Computed values

We ran r2SCAN on CaRh$_2$Ge$_2$ (#139) and found that its average linear coefficient of thermal expansion (CTE) at 100 K is 6.8 ppm/°C, its average linear coefficient of thermal expansion (CTE) at 200 K is 9.7 ppm/°C, its average linear coefficient of thermal expansion (CTE) at 300 K is 10.5 ppm/°C, its average linear coefficient of thermal expansion (CTE) at 400 K is 10.8 ppm/°C, its average linear coefficient of thermal expansion (CTE) at 500 K is 10.9 ppm/°C and its average linear coefficient of thermal expansion (CTE) at 700 K is 11.1 ppm/°C.

When Si$_2$ON$_2$ (disilicon dinitride oxide) (#36) is calculated with r2SCAN, the (∂E$_g$/∂T)_V at 300 K is -0.59 meV/K, the fixed-lattice el-ph contribution to ΔE$_g$(ZPR) is -544 meV and the phonon-induced band gap shift at 300 K (fixed lattice, including zero-point motion) is -639 meV.

We ran r2SCAN on ZrTiSbP (#186) and found that its Eliashberg coupling constant λ is 0.15, its percentage of the electron-phonon coupling constant λ from the three lowest branches is 14 %, its critical temperature for superconductivity is 0.00 K, its T$_c$ (anisotropic) is 0.00 K, its γ (with electron-phonon mass enhancement) is 3.2 mJ/(K² mol of formula units) and its N(E$_F$) for both spins is 0.29 per eV per atom.

When BaCaMgSbAs (#36) is calculated with r2SCAN+rVV10, the rms atomic displacement of barium per Cartesian direction at 298 K is 0.109 Å, the rms atomic displacement of calcium per Cartesian direction at 298 K is 0.106 Å, the rms atomic displacement of magnesium per Cartesian direction at 298 K is 0.107 Å, the rms atomic displacement of antimony per Cartesian direction at 298 K is 0.099 Å and the rms atomic displacement of arsenic per Cartesian direction at 298 K is 0.094 Å.

We ran HSE06 + spin-orbit coupling on electrons as charge carriers in Ba$_2$CaIn$_2$As$_4$ (#12) and found that its max. power factor/τ (Seebeck magnitude ≥ 100 μV/K, T = 300 K) is 4.4 ×10¹⁰ W/(m K² s).

When Hf$_3$Ni$_3$As$_4$ (#220) (evaluated at temperature T = 600 K) is calculated with r2SCAN, the median mean free path of heat-carrying phonons is 25 nm, the median velocity of the phonons responsible for heat conduction is 2.4 km s⁻¹ and the thermal-conductivity-weighted median phonon lifetime is 11 ps.

We ran r2SCAN on La$_2$Si$_3$O$_9$ (#176) (evaluated at temperature T = 300 K) and found that its lattice thermal conductivity is 3.1 W/m-K, its phonon thermal conductivity of the isotopically pure crystal is 3.1 W/m-K, its lattice thermal conductivity at a grain size of 100 nm is 2.4 W/m-K, its phonon thermal diffusivity is 1.6 mm²/s, its C$_V$/V is 1.94 MJ/(m³ K) and its heat-capacity-weighted phonon–phonon linewidth in per cent of frequency is 2.0.

When ZrPtGe (#216) is calculated with r2SCAN (remark: signs depend on the cell's orientation), the piezoelectric stress constant (e$_{14}$) is 0.43 C m⁻².